DFT results

monoclinic hafnium dioxide, N atom occupying an O lattice site paired with a Sc atom occupying a Hf lattice site, charge -1, spin 1/2, on the O site with 4 Hf at a mean 2.20 Å, about C1 symmetry, nucleus: O with 2 Hf at 2.04 to 2.10 Å and 1 Sc at 2.07 Å, 2.63 Å from the atom with the most spin, mean of 2 alike / PBEsol on HSE06 geometries (remark: this charge is never the stable one) / isotropic ¹⁷O hyperfine constant A_iso: -11.6 MHz / uniaxial hyperfine constant b of the oxygen-17 nucleus (A∥ = a + 2b): -7.88 MHz / local spin population from Voronoi analysis: 0.049 electrons
HfZrO4 (HZO) (Pc, monoclinic), F atom occupying an O lattice site paired with a W atom occupying a Hf lattice site, polar orthorhombic phase, Hf and Zr in alternate (001) planes, charge -1, spin 1, on the O site with 2 Hf and 1 Zr at a mean 2.11 Å, about C1 symmetry, nucleus: O with 1 W at 2.05 Å, 1 Hf at 2.11 Å and 2 Zr at 2.13 to 2.22 Å, 2.05 Å from the atom with the most spin / HSE06 / isotropic ¹⁷O hyperfine constant A_iso: 1.24 MHz / uniaxial hyperfine constant b of the oxygen-17 nucleus (A∥ = a + 2b): 2.97 MHz / ¹⁷O quadrupole coupling constant: -1.64 MHz / asymmetry of the EFG tensor: 0.52 / local spin population from Voronoi analysis: 0.062 electrons / integrated p spin density inside the atomic PAW sphere: 0.014 electrons
alpha-aluminium oxide, Ca atom occupying an Al lattice site paired with a N atom occupying an O lattice site, charge -1, spin 1/2, about C1 symmetry, nucleus: O with 4 Al at 1.85 to 1.99 Å, 2.59 Å from the atom with the most spin / PBEsol on HSE06 geometries / isotropic ¹⁷O hyperfine constant A_iso: -10.9 MHz / uniaxial hyperfine constant b of the oxygen-17 nucleus (A∥ = a + 2b): -9.07 MHz / ¹⁷O quadrupole coupling constant: 1.97 MHz / local spin population from Voronoi analysis: 0.054 electrons
monoclinic zirconium oxide, Ti atom occupying a Zr lattice site paired with a native O interstitial, charge -1, spin 1/2, about C1 symmetry, nucleus: O with 3 Zr at 2.05 to 2.18 Å, 2.53 Å from the atom with the most spin / PBEsol on HSE06 geometries (remark: this charge is never the stable one) / isotropic ¹⁷O hyperfine constant A_iso: -5.94 MHz / uniaxial hyperfine constant b of the oxygen-17 nucleus (A∥ = a + 2b): -7.39 MHz / local spin population from Voronoi analysis: 0.045 electrons
α-quartz silicon dioxide (P3221, trigonal), S atom occupying an O lattice site paired with a Zr atom occupying a Si lattice site, charge -1, spin 1/2, about C1 symmetry, nucleus: O with 2 Si at 1.60 to 1.63 Å, 3.64 Å from the atom with the most spin / HSE06 / isotropic ¹⁷O hyperfine constant A_iso: -28.9 MHz / uniaxial hyperfine constant b of the oxygen-17 nucleus (A∥ = a + 2b): -1.38 MHz / ¹⁷O quadrupole coupling constant: -5.20 MHz / asymmetry of the EFG tensor: 0.21 / local spin population from Voronoi analysis: 0.039 electrons / Ns↑ − Ns↓ in the atom's PAW sphere: 0.003 electrons
beta-Ga2O3 (C2/m), Cl on O's site next to Zn on Ga's site, charge +1, spin 1/2, on the Ga site with 4 O at a mean 1.84 Å and the O site with 3 Ga at a mean 1.91 Å, about C1 symmetry, nucleus: O with 2 Ga at 1.90 to 2.01 Å and 1 Zn at 1.93 Å, with the most spin / r2SCAN on HSE06 geometries (remark: in a test radical the isotropic part was over 25% off the all-electron value) / isotropic ¹⁷O hyperfine constant A_iso: -95.3 MHz / uniaxial hyperfine constant b of the oxygen-17 nucleus (A∥ = a + 2b): -89.3 MHz
B1 magnesia, Nb atom occupying a Mg lattice site, charge +1, spin 1, about D4h symmetry, nucleus: O with 1 Nb at 2.11 Å and 5 Mg at 2.12 to 2.15 Å, 2.11 Å from the atom with the most spin, mean of 4 alike / HSE06 / isotropic ¹⁷O hyperfine constant A_iso: 0.19 MHz / uniaxial hyperfine constant b of the oxygen-17 nucleus (A∥ = a + 2b): -3.75 MHz / ¹⁷O quadrupole coupling constant: 1.14 MHz / asymmetry of the EFG tensor: 0.27 / local spin population from Voronoi analysis: 0.058 electrons / integrated p spin density inside the atomic PAW sphere: 0.017 electrons